First-principles data

compound, symmetry, case, method, magnetization M [Bohr magnetons per atom], expt.
PtCo3, "I4/mmm, No. 139", "-4.5% [001] uniaxial strain, lateral dimensions fixed", GGA-PBEsol, 1.3, -
FeScNa2O4, "P2/m, No. 10", -, optB88-vdW, 0.6, -
Mn3Ge, "P63/mmc, No. 194", at 8 GPa, GGA-PBEsol, 1.0, "Mn3Ge (D0_22, I4/mmm) at ambient pressure: saturation moment per atom = 0.23 μB (298 K, composition Mn3.4Ge)"
ordered MnGaAl0.5In0.5, "Amm2, No. 38", -, BEEF-vdW, 0.5, -